[r2SCAN meta-GGA] Mg₃Ga₄O₉ (#12): total magnetic moment per atom = 0.0 μB per atom
[r2SCAN meta-GGA] CsBaCaH₃S (#129): total magnetic moment per atom = 0.0 μB per atom
[r2SCAN+rVV10] GaTi₂VO₈ (#64): G-modulus = 102 GPa, elastic modulus = 261 GPa
[r2SCAN meta-GGA] Be₂MnN₂ (#164): site magnetic moment (max.) = 4.05 Bohr magnetons, μ0M = 0.00 T, E(lowest non-FM order) − E(FM) = -179 meV per magnetic atom
[r2SCAN meta-GGA] Mn₂Fe₆N₉H (#160): mean atomic volume = 10 Å³ per atom
[r2SCAN meta-GGA] LuNiIn2 (Cmcm), (130) surface (remark: on (130), C next to Lu, H to Lu and Ni): r2SCAN dissociative adsorption energy of CH₄ (adjacent fragments) = 0.46 eV
[r2SCAN meta-GGA] Hf₆C₂N₅ (0001) (#166): surface energy per unit area = 0.5 J/m2
[r2SCAN meta-GGA] MgIr2S4 (Fd-3m): bulk modulus = 116 GPa
[r2SCAN+U+rVV10] Cu₂TaO₄ (#2): total magnetic moment per atom = 0.0 μB per atom
[r2SCAN meta-GGA] CuAg₅ (#65): theoretical bandgap energy = 0.0 eV
[r2SCAN meta-GGA] Ca₂Hg₃CdO₆ (#12): bulk modulus = 81 GPa
[r2SCAN+rVV10] GeTa₂O₆ (#9): Wulff area fraction of the main facet family = 40 %
[HSE06 hybrid DFT] holmium titanate pyrochlore: ΔHf = -3.5 eV atom⁻¹
[r2SCAN meta-GGA] La8CoNi3 (Pm), (010) surface (remark: on the La4CoNi side of (010), C next to La, H to Co and La): Ea(CH₄(g) dissociative adsorption, r2SCAN) = 0.72 eV, dissociation barrier of adsorbed CH₄ (r2SCAN) = 0.86 eV, ETS(CH₄ dissociation, r²SCAN) = 0.72 eV, r2SCAN dissociative adsorption energy of CH₄ (adjacent fragments) = -1.17 eV
[r2SCAN+rVV10] Hg2ZnBeTe4 (I-42m): total magnetic moment per atom = 0.0 μB per atom
[r2SCAN meta-GGA] Ti₁₆Ru₁₅Sb (#160): G-modulus = 113 GPa, elastic modulus = 289 GPa